First-principles data

crystal; space group; system; theory; remark; top zone-centre optical mode [cm^-1]
B20 RuGe; P2₁3; under uniaxial strain of -1% in the [001] direction; r²SCAN; without LO-TO splitting; 300
Ta₄ZrNbW₂Co₄; Amm2; (001)-plane biaxial strain: +0.75%; PET-OMAD-S (machine-learned potential); without LO-TO splitting; 292
SrAl₃Si; I4mm; -; HISS; without LO-TO splitting; 388
InGa₂N₃; P3m1; with the lattice vectors of InAl₂N₃; SevenNet-l3i5 (machine-learned potential); without LO-TO splitting; 695
WTiRuNi; Pmmm; -; HSE; without LO-TO splitting; 302
Al₄GeHfO₁₀; Amm2; under an applied pressure of 2.5 GPa; HSE; without LO-TO splitting; 913
Au₂HPS₄; P1; -; r²SCAN+D3(BJ); without LO-TO splitting; 2577
Hf₃SSe₄Te; P3m1; +1% strain along [112̄0], no Poisson relaxation; rVV10; without LO-TO splitting; 278